DFT results

strontium iridium antimonide SrIrSb [#62] | DFT (r2SCAN) | interband imaginary permittivity ε″ at 3 eV: 8.1 | interband imaginary permittivity ε″ at 5 eV: 6.8
Zr12RhIn3 [P4/mmm] | DFT (r2SCAN) | interband imaginary permittivity ε″ at 3 eV: 13 | interband imaginary permittivity ε″ at 5 eV: 7.5
intermetallic CuSn4 [#123] | DFT (r2SCAN) | interband imaginary permittivity ε″ at 0.5 eV: 98 | interband imaginary permittivity ε″ at 0.75 eV: 49 | interband imaginary permittivity ε″ at 1 eV: 49 | interband imaginary permittivity ε″ at 1.25 eV: 36 | interband imaginary permittivity ε″ at 1.5 eV: 30 | interband imaginary permittivity ε″ at 2 eV: 14
gold scandium telluride AuScTe2 [#38] | r2SCAN+rVV10 | interband imaginary permittivity ε″ at 0.5 eV: 5.5 | interband imaginary permittivity ε″ at 0.75 eV: 2.5 | interband imaginary permittivity ε″ at 1 eV: 3.6 | interband imaginary permittivity ε″ at 1.25 eV: 7.1 | interband imaginary permittivity ε″ at 1.5 eV: 14 | interband imaginary permittivity ε″ at 2 eV: 14